Calculated properties

Within PET-OMAD-S (machine-learned potential), Cd<sub>3</sub>IrAu<sub>2</sub> (P4/mmm) is found to have a formation energy per atom of -0.03 eV atom⁻¹.
LaZrPt2Ge2 (P-3m1) was studied in DFT (PBEsol), where its formation energy per atom equals -1.05 eV atom⁻¹.
Within HSE06 hybrid DFT, ZrPt<sub>2</sub>Ag (P4/mmm) is found to have a formation energy per atom of -0.85 eV atom⁻¹.
Within r2SCAN meta-GGA, Na3AgBr3I (Pm-3m) is found to have a formation energy per atom of -1.45 eV atom⁻¹.
CrW2Ni9 (P-3m1) was studied in DFT (PBEsol), where its formation energy per atom equals 0.02 eV atom⁻¹.
Sr3InO (Pm-3m) was studied in r2SCAN meta-GGA, where its formation energy per atom equals -1.46 eV atom⁻¹.
Within SevenNet-l3i5 (machine-learned potential), NiCuAs (P4/nmm) (remark: doubtful: it relaxed to a cell whose proportions differ from the given one's by over 8%) is found to have a formation energy per atom of -0.16 eV atom⁻¹.
Within WC, CaInCl<sub>3</sub> (Cmcm) (remark: doubtful: it includes the strain energy of another functional's geometry) is found to have a formation energy per atom of -1.79 eV atom⁻¹.
Y<sub>6</sub>Mg<sub>2</sub>AlIn<sub>3</sub> (I4mm) was studied in r2SCAN+SOC, where its formation energy per atom equals -0.45 eV atom⁻¹.
Sr2AgMg (Amm2) was studied in DFT (PBEsol), where its formation energy per atom equals -0.14 eV atom⁻¹.
In<sub>6</sub>GaP<sub>4</sub>As<sub>3</sub> (R3m) was studied in r2SCAN meta-GGA, where its formation energy per atom equals -0.38 eV atom⁻¹.
Within DFT-LDA, Ag5Sn (R32) is found to have a formation energy per atom of -0.03 eV atom⁻¹.
Ga<sub>5</sub>Al<sub>3</sub>N<sub>7</sub>P (P3m1) was studied in r2SCAN meta-GGA, where its formation energy per atom equals -0.80 eV atom⁻¹.
BaPdAgGa (R3m) was studied in MACE-MPA-0 (machine-learned potential), where its formation energy per atom equals -0.47 eV atom⁻¹.
SiGeO<sub>4</sub> (I-4m2) was studied in RPA@r2SCAN, where its formation energy per atom equals -2.31 eV atom⁻¹.
Within SevenNet-l3i5 (machine-learned potential), La<sub>2</sub>SbTe (R-3m) is found to have a formation energy per atom of -1.48 eV atom⁻¹.
Within rVV10, Sc2S2Se (R-3m) is found to have a formation energy per atom of -1.87 eV atom⁻¹.
WNi2 (Cmcm) was studied in r2SCAN meta-GGA, where its formation energy per atom equals -0.04 eV atom⁻¹.
Within HSE06 hybrid DFT, TiNbAl (Imm2) (remark: doubtful: it includes the strain energy of another functional's geometry) is found to have a formation energy per atom of -0.28 eV atom⁻¹.
Ta<sub>6</sub>Cd<sub>3</sub>Ag (Amm2) was studied in HSE06 hybrid DFT, where its formation energy per atom equals 0.15 eV atom⁻¹.
Within HSE06 hybrid DFT, YIrGa<sub>5</sub> (P4/mmm) is found to have a formation energy per atom of -0.65 eV atom⁻¹.
Within DFT (PBEsol), Zr3TiSi4 (Pm) is found to have a formation energy per atom of -0.96 eV atom⁻¹.
Zr<sub>2</sub>Pd<sub>2</sub>Ag<sub>2</sub>InAl (P-4m2) was studied in DFT (PBEsol), where its formation energy per atom equals -0.51 eV atom⁻¹.
Within PET-OMat-S (machine-learned potential), MnZn<sub>6</sub>CoN<sub>2</sub> (I4/mmm) is found to have a formation energy per atom of 0.22 eV atom⁻¹.